We ran r2SCAN+rVV10 on Sr2MnS3 [Pnma] and found that its V/N is 23.7 Å3/atom. We ran HSE on Ba2Cu2S3 [C2/m] and found that its calculated band gap is 1.76 eV. When ordered Rb1.5Na0.5Te [Pmn21] (carriers: holes) is calculated with HSE06 without spin-orbit coupling, averaged at 300 K, over all directions, the HSE06 mean hole effective mass without spin-orbit coupling is 6.41 mₑ. We ran r²SCAN on Ti2NiBe3 [R-3m] and found that its E_form is -0.32 eV atom⁻¹. We ran r²SCAN on ordered MgSe0.2S0.8 [R-3m] and found that its magnetization M is 0.00 μ_B/atom. We ran r2SCAN+rVV10 on a (20-1)-oriented Ag2Te2S surface [C2/m] and found that its WF is 5.12 eV. We ran r2SCAN+rVV10 on Li5YS4 [Immm] and found that its magnetization M is 0.00 μ_B/atom. When Ca2Zn3Al6 [P-62m] is calculated with r²SCAN, the E_form is -0.27 eV atom⁻¹. We ran r²SCAN on Ce2Pt3Al5 [Cmc21] and found that its E_form is -1.02 eV atom⁻¹. When HfZr3C2 [P-3m1] is calculated with r²SCAN, the ρ_calc is 7.69 g/cm³, the formation energy with respect to competing phases is 53 meV per atom, the E_coh is 7.14 eV atom⁻¹ and the total density of states (TDOS) at E_F is 0.55 per eV per atom. When BiScS3 [R3c] is calculated with r²SCAN, the magnetization M is 0.00 μ_B/atom. We ran r2SCAN+rVV10 on YPb3 [Pm-3m] and found that its ρ_calc is 10.48 g/cm³, its formation energy with respect to competing phases is 13 meV per atom, its E_coh is 3.80 eV atom⁻¹ and its total density of states (TDOS) at E_F is 0.64 per eV per atom. When BaAuSb [P63/mmc] is calculated with r²SCAN, the incompressibility is 50 GPa. When a (001)-oriented CuPdSbS3 surface [P212121] is calculated with r²SCAN, the E_vac − E_VBM is 5.33 eV. When SmCrB4 [Pbam] is calculated with r²SCAN (remark: 4f moments left out), the magnetization M is 0.00 μ_B/atom. When Ta3MnFe8 [R3m] is calculated with r²SCAN, the ρ_calc is 10.94 g/cm³, the formation energy with respect to competing phases is -6 meV per atom, the E_coh is 5.47 eV atom⁻¹ and the total density of states (TDOS) at E_F is 0.57 per eV per atom. When a (310)-oriented zircon-type YVO4 surface is calculated with r²SCAN, the specific surface energy is 0.81 J/m². We ran r2SCAN+rVV10 on AgGaTe2 [I-42d] and found that its ρ_calc is 5.95 g/cm³, its formation energy with respect to competing phases is -27 meV per atom and its E_coh is 3.09 eV atom⁻¹. Experimentally, it has a density of 5.96 g/cm³ (chalcopyrite) and a cohesive energy of 2.81 eV per atom (mass spectrometry). When Ba3CaGa3 [P63/mmc] is calculated with r2SCAN, from the Fermi surface, the average plasma frequency is 1.80 eV. When Fe7Ir [Im-3m] is calculated with r²SCAN, the maximum magnetic moment on an individual atom is 2.92 μ_B, the μ_0M_s is 2.38 T and the energy of the lowest non-ferromagnetic order relative to the ferromagnetic state is 158 meV per magnetic atom. When K2InSb [Pbcm] is calculated with r²SCAN, the E_form is -0.51 eV atom⁻¹. When RbAgHfTe3 [P21/m] is calculated with r2SCAN+rVV10, the magnetization M is 0.00 μ_B/atom. We ran r²SCAN on a (10-10)-oriented Sc10Ge3Sb3 surface [P-62m] and found that its specific surface energy is 1.22 J/m². We ran r2SCAN+rVV10 on Cu2MgSnTe4 [I-42m] and found that its ρ_calc is 5.49 g/cm³, its formation energy with respect to competing phases is 28 meV per atom and its E_coh is 3.30 eV atom⁻¹. We ran r²SCAN on AgGe3Te4 [Pm] and found that its incompressibility is 37 GPa. We ran r2SCAN+rVV10 on AgSn2Se3 [P-3m1] and found that its reflectivity difference ΔR between polarisations at λ = 633 nm is 6 points and its a* − b* is 8.8. We ran r²SCAN on Cu2HfGa [Fm-3m] and found that its modulus of rigidity (G) is 44 GPa and its Young's modulus is 121 GPa. We ran r²SCAN on the (110) surface of MoMn2B4 [Immm] and found that its WF is 4.73 eV. When double perovskite Ba2NiMoO6 is calculated with r2SCAN+U, from the elastic constants, the polycrystalline longitudinal sound velocity is 6.08 km/s, the transverse elastic wave velocity v_t of the polycrystalline material is 3.40 km/s and the Debye temperature θ_D calculated from elastic constants is 476 K. When Zr3Ni4As4 [Pm] is calculated with r²SCAN, the magnetization M is 0.00 μ_B/atom. We ran r²SCAN on PdCrO2 [R-3m] and found that its C* value in CIELAB colour space is 3, its L* is 58, its color coordinate a* is -3, its CIELAB yellow-blue coordinate b* is -1, its minimum principal-axis plasma energy ħω_p,min is 0.41 eV and its second-highest principal plasma energy divided by the highest is 0.98. We ran r²SCAN on Tm2TeO6 [P42/mnm] and found that its V/N is 13.1 Å3/atom.